DFT results

Crystal & Symmetry & System & Method & Remark & Calculated E$_{gap}$ [eV] \\
\hline
SrCaZnS$_3$ & Cmcm & - & HSE12s & - & 3.48 \\
Sn$_2$Te$_3$ & P1 & (001)-plane biaxial strain: +1% & hybrid DFT (HSE06) & - & 0.68 \\
C$_{22}$H$_{18}$O$_2$ & P$\bar{1}$ & at 4 GPa & HSE06+D3(BJ) & - & 2.86 \\
BaSeP$_2$O$_8$ & C2/m & (001)-plane biaxial strain: -3% & hybrid DFT (HSE06) & - & 4.14 \\
Hf2ZrSe3Te3 & P3m1 & - & vdW-DF3-opt1 & - & 0.00 \\
Pb5SO8 & P21/c & +2% biaxial strain in the (001) plane, other dimensions held & GW (G0W0@PBE) & - & 3.21 \\
Ru$_2$RhCo$_4$Ni & P4/mmm & - & hybrid DFT (HSE06) & - & 0.00 \\
Hf$_2$VS$_4$Se$_2$ & P3m1 & - & HSE06+D3(BJ) & doubtful & 0.47 \\